Calculations on gaseous V(OiPr) (name: isopropoxovanadium) with binary-encounter-Bethe (BEB) theory on Hartree-Fock orbitals with an ωB97M-V threshold (remark: not checked against measurements; Hartree-Fock's electronic state may differ from DFT's) yield a rate coefficient for ionization by electron impact (Maxwell–Boltzmann distribution, k_BT_e = 2 eV) of 1.2e-15 m³/s, a rate coefficient for ionization by electron impact (Maxwell–Boltzmann distribution, k_BT_e = 3 eV) of 5.6e-15 m³/s, a rate coefficient for ionization by electron impact (Maxwell–Boltzmann distribution, k_BT_e = 5 eV) of 2.5e-14 m³/s and a rate coefficient for ionization by electron impact (Maxwell–Boltzmann distribution, k_BT_e = 10 eV) of 1e-13 m³/s.
With binary-encounter-Bethe (BEB) theory on Hartree-Fock orbitals with an ωB97M-V threshold, we obtain for gaseous TiCpCl (name: chloro(cyclopentadienyl)titanium) (remark: not checked against measurements; Hartree-Fock's electronic state may differ from DFT's) a rate coefficient for ionization by electron impact (Maxwell–Boltzmann distribution, k_BT_e = 2 eV) of 7.5e-16 m³/s, a rate coefficient for ionization by electron impact (Maxwell–Boltzmann distribution, k_BT_e = 3 eV) of 4.8e-15 m³/s, a rate coefficient for ionization by electron impact (Maxwell–Boltzmann distribution, k_BT_e = 5 eV) of 2.7e-14 m³/s and a rate coefficient for ionization by electron impact (Maxwell–Boltzmann distribution, k_BT_e = 10 eV) of 1.3e-13 m³/s.
Calculations on gaseous CH3OO (name: methylperoxyl radical) with binary-encounter-Bethe (BEB) theory on Hartree-Fock orbitals with an ωB97M-V threshold (remark: not checked against measurements) yield a rate coefficient for ionization by electron impact (Maxwell–Boltzmann distribution, k_BT_e = 2 eV) of 4.2e-17 m³/s, a rate coefficient for ionization by electron impact (Maxwell–Boltzmann distribution, k_BT_e = 3 eV) of 4.5e-16 m³/s, a rate coefficient for ionization by electron impact (Maxwell–Boltzmann distribution, k_BT_e = 5 eV) of 3.9e-15 m³/s and a rate coefficient for ionization by electron impact (Maxwell–Boltzmann distribution, k_BT_e = 10 eV) of 2.7e-14 m³/s.
Calculations on gaseous SF4Cl (name: chlorotetrafluorosulfur) with binary-encounter-Bethe (BEB) theory on Hartree-Fock orbitals with an ωB97M-V threshold (remark: not checked against measurements) yield a rate coefficient for ionization by electron impact (Maxwell–Boltzmann distribution, k_BT_e = 2 eV) of 5.5e-17 m³/s, a rate coefficient for ionization by electron impact (Maxwell–Boltzmann distribution, k_BT_e = 3 eV) of 6.2e-16 m³/s, a rate coefficient for ionization by electron impact (Maxwell–Boltzmann distribution, k_BT_e = 5 eV) of 5.6e-15 m³/s and a rate coefficient for ionization by electron impact (Maxwell–Boltzmann distribution, k_BT_e = 10 eV) of 3.9e-14 m³/s.
With binary-encounter-Bethe (BEB) theory on Hartree-Fock orbitals with an ωB97M-V threshold, we obtain for gaseous Ir(O)H (name: hydridooxoiridium) (remark: not checked against measurements; Hartree-Fock's electronic state may differ from DFT's) a rate coefficient for ionization by electron impact (Maxwell–Boltzmann distribution, k_BT_e = 2 eV) of 2e-16 m³/s, a rate coefficient for ionization by electron impact (Maxwell–Boltzmann distribution, k_BT_e = 3 eV) of 1.6e-15 m³/s, a rate coefficient for ionization by electron impact (Maxwell–Boltzmann distribution, k_BT_e = 5 eV) of 1e-14 m³/s and a rate coefficient for ionization by electron impact (Maxwell–Boltzmann distribution, k_BT_e = 10 eV) of 5.2e-14 m³/s.
With binary-encounter-Bethe (BEB) theory on Hartree-Fock orbitals with an ωB97M-V threshold, we obtain for gaseous RhCp(cod) (name: (1,5-cyclooctadiene)(cyclopentadienyl)rhodium) (remark: not checked against measurements; Hartree-Fock's electronic state may differ from DFT's) a rate coefficient for ionization by electron impact (Maxwell–Boltzmann distribution, k_BT_e = 2 eV) of 1.5e-15 m³/s, a rate coefficient for ionization by electron impact (Maxwell–Boltzmann distribution, k_BT_e = 3 eV) of 9.4e-15 m³/s, a rate coefficient for ionization by electron impact (Maxwell–Boltzmann distribution, k_BT_e = 5 eV) of 5.2e-14 m³/s and a rate coefficient for ionization by electron impact (Maxwell–Boltzmann distribution, k_BT_e = 10 eV) of 2.5e-13 m³/s.
Calculations on gaseous SnH3(OSiMe3) (name: trihydrido(trimethylsiloxo)tin) with binary-encounter-Bethe (BEB) theory on Hartree-Fock orbitals with an ωB97M-V threshold (remark: not checked against measurements) yield a rate coefficient for ionization by electron impact (Maxwell–Boltzmann distribution, k_BT_e = 2 eV) of 3e-16 m³/s, a rate coefficient for ionization by electron impact (Maxwell–Boltzmann distribution, k_BT_e = 3 eV) of 2.9e-15 m³/s, a rate coefficient for ionization by electron impact (Maxwell–Boltzmann distribution, k_BT_e = 5 eV) of 2.1e-14 m³/s and a rate coefficient for ionization by electron impact (Maxwell–Boltzmann distribution, k_BT_e = 10 eV) of 1.2e-13 m³/s.
With binary-encounter-Bethe (BEB) theory on Hartree-Fock orbitals with an ωB97M-V threshold, we obtain for gaseous Ru(NH3) (name: ammineruthenium) (remark: not checked against measurements; Hartree-Fock's electronic state may differ from DFT's; a ground state's spin is unsure) a rate coefficient for ionization by electron impact (Maxwell–Boltzmann distribution, k_BT_e = 2 eV) of 3.1e-15 m³/s, a rate coefficient for ionization by electron impact (Maxwell–Boltzmann distribution, k_BT_e = 3 eV) of 1.1e-14 m³/s, a rate coefficient for ionization by electron impact (Maxwell–Boltzmann distribution, k_BT_e = 5 eV) of 3.5e-14 m³/s and a rate coefficient for ionization by electron impact (Maxwell–Boltzmann distribution, k_BT_e = 10 eV) of 1.1e-13 m³/s.
With binary-encounter-Bethe (BEB) theory on Hartree-Fock orbitals with an ωB97M-V threshold, we obtain for gaseous IrO2H (name: hydridodioxoiridium) (remark: not checked against measurements; Hartree-Fock's electronic state may differ from DFT's) a rate coefficient for ionization by electron impact (Maxwell–Boltzmann distribution, k_BT_e = 2 eV) of 6.8e-17 m³/s, a rate coefficient for ionization by electron impact (Maxwell–Boltzmann distribution, k_BT_e = 3 eV) of 7.4e-16 m³/s, a rate coefficient for ionization by electron impact (Maxwell–Boltzmann distribution, k_BT_e = 5 eV) of 6.2e-15 m³/s and a rate coefficient for ionization by electron impact (Maxwell–Boltzmann distribution, k_BT_e = 10 eV) of 4e-14 m³/s.
Calculations on gaseous BF2(OH) (name: difluoro(hydroxy)borane) with binary-encounter-Bethe (BEB) theory on Hartree-Fock orbitals with an ωB97M-V threshold (remark: not checked against measurements) yield a rate coefficient for ionization by electron impact (Maxwell–Boltzmann distribution, k_BT_e = 2 eV) of 9.7e-18 m³/s, a rate coefficient for ionization by electron impact (Maxwell–Boltzmann distribution, k_BT_e = 3 eV) of 1.7e-16 m³/s, a rate coefficient for ionization by electron impact (Maxwell–Boltzmann distribution, k_BT_e = 5 eV) of 2.1e-15 m³/s and a rate coefficient for ionization by electron impact (Maxwell–Boltzmann distribution, k_BT_e = 10 eV) of 1.8e-14 m³/s.
Calculations on gaseous VOF (name: fluorooxovanadium) with binary-encounter-Bethe (BEB) theory on Hartree-Fock orbitals with an ωB97M-V threshold (remark: not checked against measurements; Hartree-Fock's electronic state may differ from DFT's) yield a rate coefficient for ionization by electron impact (Maxwell–Boltzmann distribution, k_BT_e = 2 eV) of 1.3e-16 m³/s, a rate coefficient for ionization by electron impact (Maxwell–Boltzmann distribution, k_BT_e = 3 eV) of 1e-15 m³/s, a rate coefficient for ionization by electron impact (Maxwell–Boltzmann distribution, k_BT_e = 5 eV) of 6.6e-15 m³/s and a rate coefficient for ionization by electron impact (Maxwell–Boltzmann distribution, k_BT_e = 10 eV) of 3.6e-14 m³/s.
Calculations on gaseous HfOF2 (name: difluorooxohafnium) with binary-encounter-Bethe (BEB) theory on Hartree-Fock orbitals with an ωB97M-V threshold (remark: not checked against measurements; Hartree-Fock's electronic state may differ from DFT's) yield a rate coefficient for ionization by electron impact (Maxwell–Boltzmann distribution, k_BT_e = 2 eV) of 1e-16 m³/s, a rate coefficient for ionization by electron impact (Maxwell–Boltzmann distribution, k_BT_e = 3 eV) of 9.6e-16 m³/s, a rate coefficient for ionization by electron impact (Maxwell–Boltzmann distribution, k_BT_e = 5 eV) of 7e-15 m³/s and a rate coefficient for ionization by electron impact (Maxwell–Boltzmann distribution, k_BT_e = 10 eV) of 4e-14 m³/s.
With binary-encounter-Bethe (BEB) theory on Hartree-Fock orbitals with an ωB97M-V threshold, we obtain for gaseous Ag(CO) (name: carbonylsilver) (remark: not checked against measurements; Hartree-Fock's electronic state may differ from DFT's) a rate coefficient for ionization by electron impact (Maxwell–Boltzmann distribution, k_BT_e = 2 eV) of 9.2e-16 m³/s, a rate coefficient for ionization by electron impact (Maxwell–Boltzmann distribution, k_BT_e = 3 eV) of 4e-15 m³/s, a rate coefficient for ionization by electron impact (Maxwell–Boltzmann distribution, k_BT_e = 5 eV) of 1.6e-14 m³/s and a rate coefficient for ionization by electron impact (Maxwell–Boltzmann distribution, k_BT_e = 10 eV) of 6.2e-14 m³/s.
With binary-encounter-Bethe (BEB) theory on Hartree-Fock orbitals with an ωB97M-V threshold, we obtain for gaseous ZnEt(NMe2) (name: (dimethylamido)(ethyl)zinc) (remark: not checked against measurements) a rate coefficient for ionization by electron impact (Maxwell–Boltzmann distribution, k_BT_e = 2 eV) of 7.1e-16 m³/s, a rate coefficient for ionization by electron impact (Maxwell–Boltzmann distribution, k_BT_e = 3 eV) of 4.3e-15 m³/s, a rate coefficient for ionization by electron impact (Maxwell–Boltzmann distribution, k_BT_e = 5 eV) of 2.4e-14 m³/s and a rate coefficient for ionization by electron impact (Maxwell–Boltzmann distribution, k_BT_e = 10 eV) of 1.2e-13 m³/s.
Calculations on gaseous ZnH(SMe) (name: hydrido(methanethiolato)zinc) with binary-encounter-Bethe (BEB) theory on Hartree-Fock orbitals with an ωB97M-V threshold (remark: not checked against measurements) yield a rate coefficient for ionization by electron impact (Maxwell–Boltzmann distribution, k_BT_e = 2 eV) of 4.6e-16 m³/s, a rate coefficient for ionization by electron impact (Maxwell–Boltzmann distribution, k_BT_e = 3 eV) of 3.1e-15 m³/s, a rate coefficient for ionization by electron impact (Maxwell–Boltzmann distribution, k_BT_e = 5 eV) of 1.7e-14 m³/s and a rate coefficient for ionization by electron impact (Maxwell–Boltzmann distribution, k_BT_e = 10 eV) of 7.9e-14 m³/s.
With binary-encounter-Bethe (BEB) theory on Hartree-Fock orbitals with an ωB97M-V threshold, we obtain for gaseous Al(vinyl) (name: vinylaluminium) (remark: not checked against measurements) a rate coefficient for ionization by electron impact (Maxwell–Boltzmann distribution, k_BT_e = 2 eV) of 8.8e-16 m³/s, a rate coefficient for ionization by electron impact (Maxwell–Boltzmann distribution, k_BT_e = 3 eV) of 4.8e-15 m³/s, a rate coefficient for ionization by electron impact (Maxwell–Boltzmann distribution, k_BT_e = 5 eV) of 2.2e-14 m³/s and a rate coefficient for ionization by electron impact (Maxwell–Boltzmann distribution, k_BT_e = 10 eV) of 8.4e-14 m³/s.